According to PBEsol on HSE06 geometries, an Al-site vacancy complexed with H in an interstitial position in theta-Al2O3 in C2/m (charge +1, spin 3/2, on the Al site with 4 O at a mean 1.77 Å, about Cs symmetry, nucleus: O with 3 Al at 1.80 to 1.94 Å, 3.0 Å from the atom with the most spin, mean of 2 alike) has an isotropic ¹⁷O HFCC of -7.08 MHz, an electron–nuclear dipolar coupling constant T for ¹⁷O (A∥ = A_iso + 2T) of -21.4 MHz, a ¹⁷O quadrupolar coupling constant CQ of -4.64 MHz and a Voronoi spin population of the atom of 0.405 electrons. According to r2SCAN on HSE06 geometries, S on O's site next to Si on Hf's site in monoclinic HfO2 in P21/c (charge +1, spin 1/2, on the O site with 4 Hf at a mean 2.20 Å, about C1 symmetry, nucleus: O with 3 Hf at 2.03 to 2.15 Å, 3.14 Å from the atom with the most spin) (remark: this charge is never the stable one; in a test radical the isotropic part was over 25% off the all-electron value) has an isotropic ¹⁷O HFCC of -7.54 MHz and an electron–nuclear dipolar coupling constant T for ¹⁷O (A∥ = A_iso + 2T) of -4.35 MHz.